Calculated properties

Within r²SCAN+U, Ba6Cu11F34 (P-1, no. 2) is found to have a maximum spin moment within an atomic sphere of 0.80 μ_B.